aqueous-phase Si–H bond scission in SiH3-H by water (aided by NH3), 3 further explicit waters, etchant at 1 mol/L, associative path
functional: r²SCAN-D4/SMD//B3LYP-D4
remark: this method missed its lab check; in ωB97M-V/SMD it lies below a neighboring minimum, so is no barrier from that side
TS3 free energy referenced to the free reactants (H transfer, 25 °C): 58.8 kJ mol⁻¹

the aqueous cleavage of the Si-H bond of Si(CH3)3-H (a cluster model of hydrogen-rich SiC or SiCO) by OH⁻, 3 further explicit waters, etchant at 1 mol/L, associative path
functional: r²SCAN-D4/SMD//B3LYP-D4
remark: this method missed its lab check; in ωB97M-V/SMD it lies below a neighboring minimum, so is no barrier from that side
TS3 free energy referenced to the free reactants (H transfer, 25 °C): 19.8 kJ mol⁻¹

HF2⁻-mediated Sc–N bond scission in the ScN model cluster ScCl2(H2O)-NHSc(OH)2(H2O) in water, 3 further explicit waters, etchant at 1 mol/L, a path on which the metal first binds the new group
functional: ωB97M-V/C-PCM//B3LYP-D4
remark: this method missed its lab check; no saddle was found, so a constrained structure stands in for it; includes the metal's uptake of water; the metal may hold too few waters; forms with a further bridge, which can be much lower, were left out
Gibbs free energy change from the isolated reactants to the third transition state (coupled Sc-N cleavage and H transfer) at 25 °C: -147.4 kJ mol⁻¹

H3PO4-mediated Si–O bond scission in the SiO2 model cluster Si(OSiH3)2(OCH3)-OSiH3 in water, 3 further explicit waters, etchant at 1 mol/L, associative path
functional: PBE0-D3(BJ)/SMD//B3LYP-D4
remark: this method missed its lab check; in ωB97M-V/SMD it lies below a neighboring minimum, so is no barrier from that side
Gibbs free energy of TS3 (Si-O bond cleavage) relative to the separated reactants at 25 °C: 75.5 kJ mol⁻¹

wet-chemical oxidation by aqueous AcOOH of the Si-C bond of Si(OH)F2-CH2SiH3, a cluster representing SiC or SiCO, 3 further explicit waters, etchant at 1 mol/L, multistep oxidation
functional: ωB97M-V/SMD//B3LYP-D4
remark: this method missed its lab check; probably too high, as this functional overestimates saddles with a long O-O bond
Gibbs energy of the third transition state relative to the separated reactants (C-O forms, Si-C breaks and O-O breaks, 25 °C): 123.6 kJ/mol